Simulation summary

- BaLaNaS<sub>3</sub> (space group #63): PBE0 highest Γ-point phonon frequency of the simulation cell 303.8 cm^-1
- MnZn<sub>3</sub>N (space group #123): PET-OMat-S (machine-learned potential) highest Γ-point phonon frequency of the simulation cell 628.7 cm^-1
- Ta<sub>5</sub>Co (space group #123): PET-OMat-S (machine-learned potential) highest Γ-point phonon frequency of the simulation cell 186.3 cm^-1
- ordered Mg<sub>0.75</sub>Hg<sub>0.25</sub>Te (space group #215): LDA highest Γ-point phonon frequency of the simulation cell 270.9 cm^-1, E<sub>mix</sub> (ref. HgTe and MgTe, both F-43m) 9.113 meV per atom
- La2NiPdMn2Ge4 (space group C222): HSE06 (remark: doubtful) highest Γ-point phonon frequency of the simulation cell 252.7 cm^-1, E<sub>mix</sub> (ref. LaPdMnGe<sub>2</sub> and LaNiMnGe<sub>2</sub>, both I-4m2) -1.689 meV per atom
- MgGeAs<sub>2</sub>O<sub>8</sub> (space group #12): r2SCAN highest Γ-point phonon frequency of the simulation cell 964.7 cm^-1
- RbTlAu<sub>2</sub>Te<sub>2</sub> (space group #12): r2SCAN highest Γ-point phonon frequency of the simulation cell 147.0 cm^-1
- AgGa2AsS2 (space group I-4m2): PET-MAD-S 1.6 (machine-learned potential) highest Γ-point phonon frequency of the simulation cell 332.8 cm^-1
- Ti<sub>4</sub>C (space group #221): MACE-MPA-0 (machine-learned potential) highest Γ-point phonon frequency of the simulation cell 571.6 cm^-1
- PtAg (space group #70): PET-MAD-S 1.6 (machine-learned potential) highest Γ-point phonon frequency of the simulation cell 185.2 cm^-1
- InGa<sub>2</sub>Al<sub>3</sub>As<sub>4</sub>Bi<sub>2</sub> (space group #8): r2SCAN highest Γ-point phonon frequency of the simulation cell 351.8 cm^-1
- WSTe (space group Pm): rVV10 highest Γ-point phonon frequency of the simulation cell 375.6 cm^-1
- TaFeRu2 (space group P4/mmm): PET-OMat-S (machine-learned potential) highest Γ-point phonon frequency of the simulation cell 238.8 cm^-1
- NaLiBF<sub>5</sub> (space group #15): r2SCAN highest Γ-point phonon frequency of the simulation cell 1082 cm^-1
- SiSe2 (space group P-3m1): rVV10 highest Γ-point phonon frequency of the simulation cell 435.7 cm^-1
- La<sub>2</sub>LuScO<sub>6</sub> (space group #14): PET-OMAD-S+D3(BJ) (machine-learned potential) highest Γ-point phonon frequency of the simulation cell 599.4 cm^-1, E<sub>mix</sub> (ref. LaLuO<sub>3</sub> and LaScO<sub>3</sub>, both Pnma) -2.056 meV per atom
- Cs<sub>2</sub>Rb<sub>4</sub>OTe<sub>2</sub> (space group #12): r2SCAN highest Γ-point phonon frequency of the simulation cell 252.9 cm^-1, E<sub>mix</sub> (ref. Cs<sub>6</sub>OTe<sub>2</sub> and Rb<sub>6</sub>OTe<sub>2</sub>, both P-3m1) 5.575 meV per atom
- Ca<sub>4</sub>ScGa<sub>5</sub>O<sub>13</sub> (space group #82): r2SCAN highest Γ-point phonon frequency of the simulation cell 762.4 cm^-1
- Ga<sub>5</sub>N<sub>4</sub>P (space group #44): PET-OMat-S (machine-learned potential) highest Γ-point phonon frequency of the simulation cell 612.2 cm^-1
- FrCsKLaI6 (space group F-43m): PBEsol highest Γ-point phonon frequency of the simulation cell 150.6 cm^-1
- Ba8SiGe3O16 (space group Pm): HSE06 highest Γ-point phonon frequency of the simulation cell 909.8 cm^-1, E<sub>mix</sub> (ref. Ba<sub>2</sub>SiO<sub>4</sub> and Ba<sub>2</sub>GeO<sub>4</sub>, both Pnma) 2.149 meV per atom
- ordered Sn<sub>0.625</sub>Si<sub>0.375</sub> (space group #8): PET-OMat-S (machine-learned potential) highest Γ-point phonon frequency of the simulation cell 328.5 cm^-1
- CsKGaCl<sub>5</sub> (space group #44): r2SCAN highest Γ-point phonon frequency of the simulation cell 353.0 cm^-1
- MgAlGaO<sub>4</sub> (space group #36): MACE-MPA-0+D3(BJ) (machine-learned potential) highest Γ-point phonon frequency of the simulation cell 748.5 cm^-1, E<sub>mix</sub> (ref. MgAl<sub>2</sub>O<sub>4</sub> and MgGa<sub>2</sub>O<sub>4</sub>, both Cmcm) 3.334 meV per atom
- AlIn2GaO4F4 (space group Cm): PBEsol highest Γ-point phonon frequency of the simulation cell 739.9 cm^-1
- LiCuInAlTe<sub>4</sub> (space group #82): BEEF-vdW highest Γ-point phonon frequency of the simulation cell 370.5 cm^-1
- Na<sub>2</sub>ZnSnSe<sub>3</sub>S (space group #8): r2SCAN highest Γ-point phonon frequency of the simulation cell 319.6 cm^-1, E<sub>mix</sub> (ref. Na<sub>2</sub>ZnSnS<sub>4</sub> and Na<sub>2</sub>ZnSnSe<sub>4</sub>, both I-42m) 2.018 meV per atom
- SiSe<sub>2</sub>O<sub>6</sub> (space group #14): r2SCAN highest Γ-point phonon frequency of the simulation cell 888.0 cm^-1
- ZnHg<sub>3</sub>SSe<sub>2</sub>Te (space group #25): r2SCAN highest Γ-point phonon frequency of the simulation cell 246.0 cm^-1, E<sub>mix</sub> (ref. Hg<sub>4</sub>SSe<sub>2</sub>Te and Zn<sub>4</sub>SSe<sub>2</sub>Te, both Pmm2) 6.936 meV per atom
- cubic CdO<sub>2</sub> (space group #205): MACE-MPA-0 (machine-learned potential) highest Γ-point phonon frequency of the simulation cell 736.2 cm^-1
- monoclinic Li3LuAs2 (space group C2/m): Hartree-Fock highest Γ-point phonon frequency of the simulation cell 452.7 cm^-1
- CdS (space group C2): r2SCAN+D3(BJ) (remark: doubtful) highest Γ-point phonon frequency of the simulation cell 285.4 cm^-1